First-principles data

Within DFT (r2SCAN), tetragonal Ba<sub>2</sub>CuZnO<sub>4</sub> (P4/mmm, #123) is found to have an in-plane (ab) electron effective mass of 0.63 m0.
monoclinic PbMo<sub>3</sub>(BO<sub>3</sub>)<sub>4</sub> (C2, #5) was studied in r²SCAN+U, where its electron effective mass along a equals 1.4 m0 and its m<sub>e</sub>* along b equals 14 m0.